DFT results

HSEsol run on monoclinic Cu₁₆Zn₇InSn₈NTe₇Se₂₄ (space group Cm) finished: volume = 23.6 Å³ per atom
HSE06 hybrid DFT run on orthorhombic WTeS (space group Cmc2₁) finished: calculated least direct gap = 1.67 eV